Computed values

## Si: the Si(001) surface with 1 P and 1 H added, and 3 Si removed, structure 102b30
PBEsol results
energy relative to the starting structure: -2.55 eV

## HfO2: polar orthorhombic HfO2 with 1 N, 1 Zr and 3 H added, and 1 Hf and 1 O removed, in charge state +2, structure 5f618f
DFT (r2SCAN) results
energy relative to the starting structure: -0.28 eV